Within DFT (PBE), a (0001) slab of Cd3Sc (~7 Å thick, outermost Cd replaced by Hg) is found to have a ⟨dNN⟩ of 3.112 angstrom, a geometric thickness (center to center of the outermost atoms) of 5.091 angstrom and a nearest-neighbour distance from a substitution site to the rest of the slab of 3.144 angstrom. Within DFT (PBEsol), Sr2Cs5Sb3 (100) [I4/mmm] (slab thickness = 5.9 Å) is found to have a ⟨dNN⟩ of 3.557 angstrom, a film thickness t from the outermost nuclear positions of 9.475 angstrom and a minimum distance between any two atoms of 3.238 angstrom. Within DFT (PBE), the (100) surface of CdZn2O3 [C2] (5.1 Å film) is found to have a ⟨dNN⟩ of 1.957 angstrom, a film thickness t from the outermost nuclear positions of 3.381 angstrom and a minimum distance between any two atoms of 1.887 angstrom. MnFe (101) [P4/mmm] (slab thickness = 11.9 Å) was studied in DFT (PBEsol) (remark: doubtful), where its ⟨dNN⟩ equals 2.338 angstrom, its film thickness t from the outermost nuclear positions equals 9.818 angstrom and its minimum distance between any two atoms equals 2.315 angstrom. Within DFT (PBEsol), ordered In0.4Al0.6As (100) [I-4m2] (slab thickness = 6.2 Å) is found to have a ⟨dNN⟩ of 2.501 angstrom, a film thickness t from the outermost nuclear positions of 4.739 angstrom and a minimum distance between any two atoms of 2.451 angstrom. Within PBE+D3(BJ), an isolated sheet of Mg2CaI6 [C2/m] (2-layer stack) is found to have a ⟨dNN⟩ of 2.944 angstrom, a geometric thickness (center to center of the outermost atoms) of 10.45 angstrom and an average interlayer spacing of 6.893 angstrom. Rh2NdSi2 (100) [I4/mmm] (slab thickness = 6.1 Å) was studied in DFT (PBEsol), where its ⟨dNN⟩ equals 2.498 angstrom, its film thickness t from the outermost nuclear positions equals 4.134 angstrom and its minimum distance between any two atoms equals 2.332 angstrom. NbTaCN (11-20) [R3m] (slab thickness = 4.7 Å) was studied in DFT (PBE), where its ⟨dNN⟩ equals 2.144 angstrom, its film thickness t from the outermost nuclear positions equals 3.191 angstrom and its minimum distance between any two atoms equals 2.079 angstrom. Within DFT (PBEsol), the (100) surface of rutile VO2 [P42/mnm] (11.4 Å film) (remark: doubtful) is found to have a ⟨dNN⟩ of 1.839 angstrom, a film thickness t from the outermost nuclear positions of 11.11 angstrom and a minimum distance between any two atoms of 1.742 angstrom. Within PBE+D3(BJ), an isolated sheet of ReWS4 [Cm] (1L) is found to have a ⟨dNN⟩ of 2.394 angstrom, a geometric thickness (center to center of the outermost atoms) of 3.308 angstrom, a lattice constant a of 3.110 angstrom and a b-axis lattice constant of 5.487 angstrom. Within r2SCAN meta-GGA, ordered CdS0.2Se0.8 (100) [Imm2] (slab thickness = 6.5 Å) is found to have a ⟨dNN⟩ of 2.564 angstrom, a film thickness t from the outermost nuclear positions of 4.677 angstrom and a minimum distance between any two atoms of 2.470 angstrom. The (11-20) surface of MgCdSe2 [R3m] (6.4 Å film) was studied in DFT (PBEsol), where its ⟨dNN⟩ equals 2.545 angstrom, its film thickness t from the outermost nuclear positions equals 4.653 angstrom and its minimum distance between any two atoms equals 2.510 angstrom. C16 FeZr2 (101) (slab thickness = 4.2 Å) was studied in DFT (PBEsol), where its ⟨dNN⟩ equals 2.427 angstrom, its film thickness t from the outermost nuclear positions equals 2.595 angstrom and its minimum distance between any two atoms equals 2.370 angstrom. Within DFT (PBEsol), the (100) surface of Cu2Sb-type MnAlGe [P4/nmm] (5.8 Å film) is found to have a ⟨dNN⟩ of 2.487 angstrom, a film thickness t from the outermost nuclear positions of 4.158 angstrom and a minimum distance between any two atoms of 2.436 angstrom. Within DFT (PBEsol), ordered HgS0.5Te0.5 (11-20) [P3m1] (slab thickness = 6.6 Å) is found to have a ⟨dNN⟩ of 2.569 angstrom, a film thickness t from the outermost nuclear positions of 4.991 angstrom and a minimum distance between any two atoms of 2.470 angstrom. SnZnSb2 (11-20) [R3m] (slab thickness = 6.7 Å) was studied in DFT (PBEsol), where its ⟨dNN⟩ equals 2.680 angstrom, its film thickness t from the outermost nuclear positions equals 4.984 angstrom and its minimum distance between any two atoms equals 2.586 angstrom.